Ni5Al3 (Cmmm), native Al interstitial (Al(i)), a < b setting | RPBE (remark: the same calculation in r2SCAN missed its lab check on diffusion in compounds; its lowest form is Al on Ni's site plus Ni interstitial; a lower path may exist; the path runs obliquely to this direction) | Em along b 1.34 eV | total diffusion barrier along the b axis including defect formation, at stoichiometry and 300 °C 4.94 eV